Computed values

amorphous HfO2 with 6.7 OH per nm², carrying the product of Ru(chd)(CO)3 → Ru(chd)(CO)2* + CO, reaction Ru(chd)(CO)2* + H2 → RuH(CO)2(chd·H)* (and then RuC8H10O2 leaves to the gas), 1.19 nm² cell | r2SCAN+rVV10 (remark: not checked against measurements; a higher saddle may lie on the way; a lower path may exist; one patch of a glass that a learned potential made) | E$_{TS}$ − E$_{IS}$, with the adsorbed state as initial state (IS) 0.83 eV | transition-state energy relative to the separated reactants 0.73 eV
bare TiN(100) slab, reaction [C8H17S]* + Mo(CO)6 → [C8H17S]Mo(CO)5* + CO at a full inhibitor layer of 1-octanethiol (bound by OctSH → C8H17S* + ½ H2; 5.6 per nm²), 1.78 nm² surface unit cell | rev-vdW-DF2//r2SCAN+rVV10 (remark: not checked against measurements; from a constrained structure, not a true saddle) | transition-state energy relative to the separated reactants 9.53 eV | E$_{TS}$ − E$_{IS}$, with the adsorbed state as initial state (IS) 9.79 eV
bare Ru(0001) surface, reaction [C12H28NSi]* + Ru(EtCp)2 → EtCp* + [C12H28NSi]Ru(EtCp)* (Ru(EtCp)2 = bis(ethylcyclopentadienyl)ruthenium) at a full inhibitor layer of (dimethylamino)dimethyl(octyl)silane (bound by SiMe2(nOct)(NMe2) → SiC12H28N* + ½ H2; 1.9 per nm²), at a gas pressure of 10 Pa, in a 1.57 nm² simulation cell | transition-state theory on optB88-vdW//r2SCAN+rVV10 (remark: not checked against measurements; from a constrained structure, not a true saddle; with estimated vibrations) | log10 of the first-order rate constant for reaction of the adsorbed species, in s⁻¹, at 250 °C -29.4
amorphous SiO2 with 4.1 OH per nm², reaction AlH3(NMe3) → AlH3* + NMe3 (AlH3(NMe3) = trihydrido(trimethylamine)aluminium), 1.45 nm² cell, gas at 10 Pa | transition-state theory on HSE06-D3(BJ)//r2SCAN+rVV10 (remark: r2SCAN+rVV10 missed its lab check on sticking probabilities; one patch of a glass that a learned potential made; the saddle may be that of another motion; the slab has a lower form) | log10 of the first-order rate constant for reaction of the adsorbed species, in s⁻¹, at 250 °C 4.8